SnMnSb$_{2}$O$_{8}$ [Cmmm, #65] / r²SCAN (remark: not the ground state) / net magnetization: 0.41 μB per atom
LaIr2O6 [P-31m], neutral O vacancy, 27-atom cell / HSE06 / total spin magnetic moment of the cell: 8.999 Bohr magnetons / largest local magnetic moment (spin contribution): 0.964 Bohr magnetons
TiIrCoGe [I-4m2], neutral Ge-on-Co antisite, 32-atom cell, from the pure elements / r²SCAN / ΔE$_{f}$: 2.24 eV
ZnCaBa [C2/m, #12] / HSE06 / density of electronic states g(E) within roughly 0.2 eV on either side of the Fermi level: 0.933 states/eV per atom